First-principles data

Task: estimate the rev-vdW-DF2 result for a tetragonal LaSc5Al4(101) slab (space group P4/mmm) (d_slab = 13.2 Å).
Answer: density of states N(E) averaged over approximately E_F ± 0.2 eV 0.909 states/eV per atom

Task: estimate the r2SCAN+SOC result for cubic ordered Ba0.5Sr0.5 (space group Fd-3m).
Answer: density of states N(E) averaged over approximately E_F ± 0.2 eV 1.527 states/eV per atom and Fermi-surface average of v_F 2.360 10⁵ m/s